Computed values

* La$_2$O$_5$Sc$_2$(110) surface (Imma), a half-occupied layer of ScO termination above LaO: r2SCAN tensile surface stress averaged over directions 0.7 N/m
* Ge$_2$MgPt$_7$(116) surface (I4/mmm), 2 Pt termination above Ge: r2SCAN tensile surface stress averaged over directions 2.7 N/m
* Al$_2$EuGe(001) surface (Pnma), Al termination above EuGe: r2SCAN tensile surface stress averaged over directions 0.8 N/m
* NaNbO$_6$Sr$_3$(11$\bar{2}$0) surface (R$\bar{3}$c), 2 Sr termination above 2 O: r2SCAN tensile surface stress averaged over directions 0.5 N/m
* GaIr$_2$Sc(111) surface (P4/mmm), GaIr2Sc termination above GaIr2Sc: r2SCAN tensile surface stress averaged over directions 3.7 N/m
* Bi$_3$Ca$_2$Zn$_2$(10$\bar{1}$) surface (C2/m), Zn termination above CaBi$_2$: r2SCAN+rVV10 tensile surface stress averaged over directions 0.5 N/m
* Al$_2$CTa$_3$(110) surface (P4$_1$32), 2 Ta termination above 2 Al: r2SCAN tensile surface stress averaged over directions 1.5 N/m
* CaGeZn(0001) surface (P6$_3$/mmc), a half-occupied layer of Ca termination above ZnGe: r2SCAN tensile surface stress averaged over directions -0.5 N/m
* AgHg$_2$InS$_4$(101) surface (I$\bar{4}$2m), a half-occupied layer of Ag termination above S: r2SCAN+rVV10 tensile surface stress averaged over directions -0.2 N/m
* CdTe$_2$Zn(110) surface (I$\bar{4}$2d), Te termination above CdZn: r2SCAN+rVV10 tensile surface stress averaged over directions 0.3 N/m
* CeNiGe2 (Cmcm), (131) surface, ending in Ni over Ge: r2SCAN tensile surface stress averaged over directions 0.8 N/m
* La$_3$Sb$_5$Zr(11$\bar{2}$0) surface (P6$_3$/mcm), Sb termination above 2 La: r2SCAN+rVV10 tensile surface stress averaged over directions 0.9 N/m
* cerium scandium borate(01$\bar{1}$2) surface (R32), a half-occupied layer of O termination above ScB, a half-occupied layer of O and O: r2SCAN+U tensile surface stress averaged over directions 1.1 N/m
* CaIrZn3 (P4/nmm), (110) surface, ending in half a plane of CaZn over IrZn2: r2SCAN tensile surface stress averaged over directions 1.1 N/m
* SrAu2Al2 (P4/nmm), (100) surface, ending in SrAu2Al2 over SrAu2Al2: r2SCAN tensile surface stress averaged over directions 0.9 N/m
* tetragonal TlS (I4/mcm), (100) surface, ending in S over 2 Tl: r2SCAN+rVV10 tensile surface stress averaged over directions 0.1 N/m